According to transition-state theory on r²SCAN+rVV10 (no better than guessing on published processes), the initial uptake of bis(2,4-dimethylpentadienyl)ruthenium after the inhibitor acetic acid (100 Pa; a layer with a one-molecule gap in each cell wherever it stays) on Ru(0001) (bare) against a-Si₃N₄ terminated by NH₂ at 4.3 per nm² and NH at 4.3 per nm² (at 10 Pa precursor) (remark: this method missed its lab check on sticking probabilities; first steps on ideal surfaces, not a film's selectivity; one patch of a glass that a learned potential made; the slab has a lower form; this approach missed its lab check on selectivity; uptake on Ru(0001) is rough; uptake on Si3N4 may be too low) has a log10 of the Ru(0001)/Si₃N₄ uptake rate ratio at 150 °C of 10.6, a log10 of the Ru(0001)/Si₃N₄ uptake rate ratio at 250 °C of 8.5 and a log10 of the Ru(0001)/Si₃N₄ uptake rate ratio at 350 °C of 7.0.